amorphous Al2O3 with 7.2 OH per nm², surface Al atom (bonded to 5 O, and to F of the adsorbate; 3.3 Å below the adsorbate-free surface's top heavy atom) beside reacted ClF3 (split into ClFO (with O from the slab, with no bond to the surface) and 2 × F (on Al)), coverage 0.90 per nm² by HSE06 ΔSCF on r2SCAN+rVV10 geometries (remark: its lab check passed, but had no case like this; one small patch, and a learned potential made the glass; the surface is metastable, as it has a lower form; its calibration, in a metal, may not carry over; other products may be lower) → Al 2p3/2 XPS peak position on a binding-energy scale zeroed at the adsorbate-free surface's vacuum level and calibrated with one measured line 79.11 eV
clean (110) surface of RuAl, surface Al atom (bonded to 6 Ru and 2 Al, and to Ta of the adsorbate; 0.3 Å below the adsorbate-free surface's top heavy atom) beside intact adsorbed TaCl5, coverage = 1.00/nm2 by r2SCAN ΔSCF on r2SCAN+rVV10 geometries (remark: its lab check passed, but had no case like this; its calibration, in a metal, may not carry over; at best metastable, as a reacted form is lower) → EB(Al 2p3/2) (EF = 0, calibrated to one experimental line) 71.32 eV
clean (110) surface of NiAl, surface Al atom (bonded to 6 Ni and 3 Al, and to Cl of the adsorbate; 0.1 Å above the adsorbate-free surface's top heavy atom) beside intact adsorbed MoOCl4, coverage = 1.08/nm2 by r2SCAN ΔSCF on r2SCAN+rVV10 geometries (remark: its lab check passed, but had no case like this; may be in another magnetic state; its calibration, in a metal, may not carry over; at best metastable, as a reacted form is lower) → EB(Al 2p3/2) (EF = 0, calibrated to one experimental line) 72.82 eV